First-principles data

We ran rev-vdW-DF2 on cyclo[CH2CH2CH2CH2CH2]* on Al-terminated RuAl(100) and found that its longest intra-adsorbate C-C bond length is 1.55 Å.

When an O atom (bonded to 2 In and 1 Ga; 2.76 Å from the defect) at an O vacancy holding one H (charge -1; as H on metal; the missing O was bonded to 2 In and 1 Ga; nearest metals In at 1.9 Å, In at 2.1 Å, Ga at 2.9 Å, In at 3.1 Å and Ga at 3.2 Å) in non-crystalline In–Ga–Zn oxide with [In]:[Ga]:[Zn] = 4:2:3 is calculated with LAK on r2SCAN geometries (remark: such values missed their lab check; a learned potential made the glass; it may ionize in a larger cell; metals trap two of the electrons, and in HSE06 such forms are almost never as stable as charge +1; includes a lasting rearrangement of the glass), the C_Q(¹⁷O) is 4.17 MHz.

We ran LAK ΔSCF on r2SCAN geometries on a W atom (bonded to 2 O at 2.11 to 2.18 Å and 7 W at 2.64 to 3.23 Å; in the electrode's outer plane) in a stack of W(110)/m-HfO2(010)/W(110) MIM structure with 5.6 added oxygen atoms per nm² (remark: atoms' shifts narrowly missed their lab check; one small model of the interface) and found that its W 4f7/2 binding energy relative to the Fermi level, calibrated to one measured line is 31.36 eV and its W 4f core-level shift (CLS) with respect to the mean line inside the electrode is 0.20 eV.

When Al3Ni5 in Cmmm, no. 65 (with the a axis shorter than b) is calculated with r2SCAN+SOC (remark: not checked against measurements), the total Fermi surface area, summed over both spins is 24.3 Å⁻², the average Fermi velocity is 4.25 ×10⁵ m/s and the DOS at EF is 0.474 states/(eV atom).

When Mo(C6H6)2 adsorbed on a full inhibitor layer of acetylacetone (enol) (bound by Hacac + OH* → C5H7O2* + H2O; 3.6 per nm²), less one molecule per cell, on a-Al2O3 with a surface OH coverage of 7.2 per nm² (1.11 nm² cell, gas at 10 Pa) is calculated with transition-state theory on rev-vdW-DF2//r2SCAN+rVV10 (remark: not checked against measurements; a structure isn't fully relaxed; one patch of a glass that a learned potential made; the slab has a lower form; with estimated vibrations), the base-10 logarithm of the equilibrium fractional coverage of the intact adsorbate at 250 °C, without reactions is -8.6.

When the gas-phase addition reaction of WO2Cl2 with HCl giving WO(OH)Cl3 is calculated with transition-state theory with Eckart tunneling on r2SCAN-D4//ωB97X-D3(BJ) (remark: not checked against measurements; part of the path wasn't followed, so the barrier may be higher; may be far slower at low pressure), the base-10 logarithm of the limiting high-pressure rate constant k∞ in cm³ molecule⁻¹ s⁻¹ at 100 °C is -16.6, the base-10 logarithm of the limiting high-pressure rate constant k∞ in cm³ molecule⁻¹ s⁻¹ at 200 °C is -16.0, the base-10 logarithm of the limiting high-pressure rate constant k∞ in cm³ molecule⁻¹ s⁻¹ at 300 °C is -15.5 and the base-10 logarithm of the limiting high-pressure rate constant k∞ in cm³ molecule⁻¹ s⁻¹ at 400 °C is -15.2.

When decomposition of adsorbed CH3CH(C)NCHCNCCH to adsorbed CH3CH(C)NCHCNC and adsorbed CH on the Ni(111) surface is calculated with RPBE//rev-vdW-DF2 (remark: not checked against measurements), the reaction energy with each species adsorbed separately is -0.11 eV.

We ran rev-vdW-DF2 on CpH adsorbed on Al/Rh-terminated RhAl(110) (remark: this method missed its lab check) and found that its adsorbate binding energy (negative = attractive) is -1.68 eV and its E_f (vs. CH4(g), H2(g)) is 4.32 eV.

We ran HISS on a molybdenum interstitial defect (Mo_i) in m-hafnium dioxide (net spin 1 μB at charge +3 and 2 μB at charge +2, in a metastable form at charge +2) and found that its configuration-coordinate difference ΔQ between the q = +3 and q = +2 equilibrium geometries is 4.98 amu^½ Å and its largest single-atom relaxation between charge states +3 and +2 is 0.34 Å.

We ran HSE06 on r2SCAN geometries on an In atom (bonded to 6 O; 2.58 Å from the defect) at an O vacancy holding two H (charge +2; as one H on metal and a hydroxyl; the missing O was bonded to 2 In and 1 Zn; nearest metals Zn at 1.9 Å, In at 2.0 Å, In at 2.3 Å, In at 3.2 Å and In at 3.4 Å) in amorphous In-Zn-O with In:Zn = 1:1 (remark: such values missed their lab check, which had only other elements; a learned potential made the glass) and found that its quadrupole coupling constant C_Q of ¹¹⁵In is -136 MHz.

We ran DFT-PBEsol on NiSi in Pnma (MnP-type structure, axes b < a < c, in shear on (100) along [010], other stresses relaxed) (remark: not well converged with the k-mesh, so an early peak may not be real) and found that its shear stress based on instantaneous area at a shear strain γ of 11.4% is 12.8 GPa, its shear stress based on instantaneous area at a shear strain γ of 11.7% is 12.7 GPa, its shear stress based on instantaneous area at a shear strain γ of 12.2% is 12.8 GPa and its shear stress based on instantaneous area at a shear strain γ of 14% is 13.7 GPa.

When the gas-phase dissociative ionization e⁻ + ZrEt4 → ZrEt3 + C2H5⁺ + 2 e⁻ is calculated with B2GP-PLYP-D3(BJ)//ωB97X-D3(BJ) (remark: not checked against measurements), the thermochemical reaction threshold ΔE(0 K) is 11.07 eV.

When an O atom (bonded to 1 Ga and 3 Zn; 2.37 Å from the defect) at interstitial H (charge -1; as a hydroxyl; nearest metals Zn at 2.1 Å, Ga at 2.4 Å, In at 2.5 Å, Zn at 2.6 Å and Zn at 2.7 Å) in a-InGaZnO4 is calculated with DFT-r2SCAN (remark: not checked against measurements; a learned potential made the glass; metals trap two of the electrons, and in HSE06 such forms are almost never as stable as charge +1; includes a lasting rearrangement of the glass; without the cell's charged background, about 0.2 eV higher per unit of positive charge; with the core hole its sign may differ), the O 1s binding energy shift in the initial-state approximation, relative to the O mean in the pristine film is -0.26 eV and the O 1s binding energy shift in the initial-state approximation, relative to the same atom without the defect is 0.00 eV.

We ran r2SCAN with HSE06 band edges on a copper interstitial defect (Cu_i) in 3C-silicon carbide (with the pure elements as reservoirs) (remark: a lower state may be missing; not checked against measurements) and found that its defect formation energy E^f for a mid-gap Fermi level is 4.23 eV and its lowest-formation-energy charge state at midgap is 1 e.

We ran DFT-r2SCAN on tungsten (W) in Im-3m, no. 229 (in compression along [111], other stresses relaxed) (remark: past the first instability in r2SCAN) and found that its strain energy at 30% compressive strain is 5828.1 meV per atom.

We ran r2SCAN on r2SCAN+rVV10 geometries on an O atom (in CHO2; bonded to C, and to Zr of the surface; one of 2 alike) of reacted HCOOH (split into CHO2 (on Zr) and H (on O)) on clean monoclinic ZrO2(-111) surface (coverage 0.75 per nm²) (remark: other products may be lower) and found that its ground-state partial charge on O from Bader analysis is -1.26 e, its Bader charge on O in the core-hole state, including the charge of the hole is -0.73 e and its gain in QTAIM electron population of the adsorbate due to the core hole (exaggerates the charge transfer) is 0.21.

When wurtzite Ga0.75Sc0.25N with 12.5% In on the cation sublattice (stress-free, one quasi-random Ga30Sc12In6N48 cell) is calculated with DFT (LDA) (remark: not checked against measurements), the a-axis length is 3.280 Å and the c-axis length is 5.218 Å.

We ran DFT-PBEsol on rutile TiO2 with 1 Zr for Ti in 8 formula units ((001) film at +2% biaxial strain, space group P1, the ideal rutile cell's axes a ≤ b) (remark: not checked against measurements) and found that its unit-cell dimension a is 4.727 Å, its unit-cell edge length b is 4.727 Å, its cell length c is 2.951 Å, its V per formula unit is 32.96 Å³ and its largest departure of a unit-cell angle from 90° is 0.8 °.

We ran PBEsol (partly with r2SCAN force constants) + T-matrix and Boltzmann transport on Pt on Mg's site in MgO in Fm-3m (neutral, 2 unpaired electrons, 1e20 defects/cm³, 300 K, relaxation-time approximation) (remark: the same calculation in r2SCAN missed its lab check; leaves out scattering by the defect's spin or reorientation) and found that its frequency at which the cumulative κL reaches 50% of its total is 7.1 THz and its phonon mean-free-path threshold below which 50% of heat conduction occurs is 19 nm.

We ran RPBE//rev-vdW-DF2 on the reaction MoHCp(CO)3(g) → Mo(s) + 5/2 C2H2(g) + 3 CO(g) + 1/2 H2(g) (remark: this method missed its lab check, putting depositions too far uphill) and found that its ΔE_elec of reaction is 7.31 eV, its Gibbs free energy of reaction at 200 °C and 1 bar partial pressure of each gas is 3.26 eV, its Gibbs free energy of reaction at 300 °C and 1 bar partial pressure of each gas is 2.50 eV and its Gibbs free energy of reaction at 400 °C and 1 bar partial pressure of each gas is 1.74 eV.

When the gas-phase ion-pair formation e⁻ + Zn(OH)(hfac) → Zn(hfac)⁺ + OH⁻ + e⁻ (hfac: hexafluoroacetylacetonato) is calculated with B2GP-PLYP-D3(BJ)//ωB97X-D3(BJ) (remark: not checked against measurements), the thermochemical reaction threshold ΔE(0 K) is 10.21 eV.

We ran r2SCAN+rVV10//rev-vdW-DF2 on solid Ga(C14H26N3)(Et)2 (C14H26N3 has SMILES CC(C)(C)NCc1ccc(CNC(C)(C)C)[n-]1) (molecular crystal, space group P21/c, 4 formula units per primitive cell, hypothetical packing copied from the Al analogue) (remark: the same calculation in rev-vdW-DF2 missed its lab check on differences between like compounds; the molecule's bonding changes as it leaves the crystal) and found that its static sublimation energy without vibrational contributions is 157.7 kJ mol⁻¹ and its ΔH_sub(298 K) estimated as ΔE_static − 2RT is 152.7 kJ mol⁻¹.

When a Cl atom (bonded to Si, and to Ti of the surface; Cl-Si 2.24 Å, Cl-surface Ti 2.62 Å; one of 2 alike) of intact adsorbed Si2Cl6 on bare TiN(100) (coverage 0.86 per nm²) is calculated with r2SCAN ΔSCF on r2SCAN+rVV10 geometries (remark: its lab check passed, but had no case like this; partly dissociated, with a bond stretched by over 18%), the Cl 2p3/2 binding energy (referenced to the Fermi level, calibrated to one measured line) is 199.43 eV.

We ran transition-state theory on optB88-vdW//r2SCAN+rVV10 on the reaction Ru(EtCp)2 → Ru(EtCp)* + EtCp* (Ru(EtCp)2 = bis(ethylcyclopentadienyl)ruthenium) at a full inhibitor layer of butylamine (bound by BuNH2 → C4H10N* + ½ H2; 6.1 per nm²), less one molecule per cell, on clean (111) surface of copper (1.48 nm² cell, gas at 10 Pa) (remark: not checked against measurements; from a constrained structure, not a true saddle; the final products' energy is unknown; the inhibitors move aside, over an unknown barrier; with estimated vibrations) and found that its log10(r_net / s⁻¹) per site at 150 °C, competing reactions neglected is -64.7, its log10(r_net / s⁻¹) per site at 250 °C, competing reactions neglected is -52.5 and its log10(r_net / s⁻¹) per site at 350 °C, competing reactions neglected is -44.1.

When a C atom (in C6H10; bonded to 3 H and C; one of 2 alike) of reacted 3-hexyne (inserted into a surface Si-Si bond) on Si(100)-(2×1) with two H atoms per dimer, one at each end (coverage 0.85 per nm²) is calculated with r2SCAN ΔSCF on r2SCAN+rVV10 geometries (remark: not checked against measurements; other products may be lower), the core-level C 1s binding-energy shift (relative to C bonded to 3 H and C in gaseous hexyne) is -1.04 eV, the initial-state part of the C 1s shift (relative to C bonded to 3 H and C in gaseous hexyne) is 0.38 eV and the final-state (screening) part of the C 1s shift (relative to C bonded to 3 H and C in gaseous hexyne) is -1.42 eV.

When gaseous CoI2 (name: cobalt diiodide) is calculated with ωB97M-V without VV10//ωB97X-D3(BJ) (remark: not checked against measurements), the isotropic static electronic polarizability is 15.3 Å³.

We ran transition-state theory on PBEsol with r2SCAN+rVV10's prefactor on a single Cu adatom at a close-packed step of Al(100) (remark: the same calculation in r2SCAN+rVV10 missed its lab check on barriers) and found that its per-path rate constant for interlayer hopping down the step at 25 °C is 8.4e-08 s⁻¹, its per-path rate constant for interlayer hopping down the step at 100 °C is 0.00079 s⁻¹, its per-path rate constant for interlayer hopping down the step at 250 °C is 27 s⁻¹ and its per-path rate constant for interlayer hopping down the step at 400 °C is 8700 s⁻¹.

We ran transition-state theory with Eckart tunneling on r2SCAN-D4//ωB97X-D3(BJ) on the gas-phase ligand exchange SiHCl3 + Al(CH3)3 → SiHCl2CH3 + Al(CH3)2Cl (remark: not checked against measurements) and found that its base-10 logarithm of the limiting high-pressure rate constant k∞ in cm³ molecule⁻¹ s⁻¹ at 100 °C is -23.7, its base-10 logarithm of the limiting high-pressure rate constant k∞ in cm³ molecule⁻¹ s⁻¹ at 200 °C is -21.9, its base-10 logarithm of the limiting high-pressure rate constant k∞ in cm³ molecule⁻¹ s⁻¹ at 300 °C is -20.7 and its base-10 logarithm of the limiting high-pressure rate constant k∞ in cm³ molecule⁻¹ s⁻¹ at 400 °C is -19.8.

We ran DFT-HSE06 on a titanium interstitial defect (Ti_i) in β-silicon nitride in P63/m, no. 176 (net spin 2 μB at charge 0 and 1 μB at charge -1, in a metastable form at charge -1) (remark: one charge is never the lowest (negative U)) and found that its configuration-coordinate difference ΔQ between the q = 0 and q = -1 equilibrium geometries is 1.13 amu^½ Å and its largest single-atom relaxation between charge states 0 and -1 is 0.08 Å.

When a surface O atom (bonded to H and Si, and to Mo of the adsorbate; donating an H bond to O; level with the adsorbate-free surface's top heavy atom) beside intact adsorbed MoOCl4 on amorphous SiO2 surface at a coverage of 4.1 OH per nm² (coverage 0.69 per nm²) is calculated with PBEsol ΔSCF on r2SCAN+rVV10 geometries (remark: its lab check passed, but had no case like this; one small patch, and a learned potential made the glass; the surface is metastable, as it has a lower form), the EB(O 1s) (adsorbate-free surface E_vac = 0, calibrated to one experimental line) is 538.27 eV and the XPS chemical shift of O 1s from the substrate component is 0.11 eV.

When the second transition state in the aqueous cleavage of the Si-O bond of Si(OH)2F-OSiH3 (a cluster model of SiO2) by HF with H3PO4 (3 further explicit waters, etchant at 1 mol/L, its parts already together, associative path; at this point: H transfer) is calculated with ωB97M-V/SMD//B3LYP-D4, the Si-O Wiberg bond order (bond to the leaving group) is 0.44, the IAO partial charge of the central Si is 1.97 e and the IAO partial charge of the leaving oxygen atom is -0.90 e.

When an unsupported nanowire of diameter 0.44 nm with its axis along [110], made of tantalum metal (Ta) in Im-3m, no. 229 (4 atoms per repeat) is calculated with DFT-r2SCAN (remark: magnetic here, unlike the bulk, perhaps spuriously), the mean change in bond length after relaxation, relative to the as-cut structure is -7.9 % and the maximum wire width measured from nucleus to nucleus is 2.4 Å.